crystal, symmetry, system, method, remark, result
AuBi3, Pm-3m, -, DFT (r2SCAN), doubtful, density of states within about 0.2 eV of the Fermi level 0.540 states/eV per atom; mean Fermi velocity 5.710 10⁵ m/s; energy relative to the Fm-3m structure 6.10 meV/atom
orthorhombic GeTiO4, "Cmmm, no. 65", -, MACE-MPA-0 (machine-learned potential), -, volume 10.2 Å³/atom
fcc iridium, -, -, DFT (PBE), -, density of states within about 0.2 eV of the Fermi level 0.948 states/eV per atom; mean Fermi velocity 7.665 10⁵ m/s
CdZnSe2, P3m1, at 4 GPa, PW91, -, volume 25.1 Å³/atom